Calculated properties

| Formula | Case | Functional | Remark | Net W growth per cycle (300 °C) [atoms/nm²] | Net W growth per cycle (400 °C) [atoms/nm²] |
|---|---|---|---|---|---|
| thermal ALD of W on W(110) from W((CH3)3CN)2(N(CH3)2)2, then CH3CH(CH3)OH | doses: 10 Pa for 2 s then 100 Pa for 10 s, with 5 s purges | a mean-field microkinetic model on optB88-vdW//rev-vdW-DF2 (worse than guessing on published processes) | this model missed its lab check; the model has no sink for the precursor's carbon, so any that stays limits growth; no growth of W, with solid WC favoured; that may be false, as this functional puts deposition too far uphill | 0.00 | 0.00 |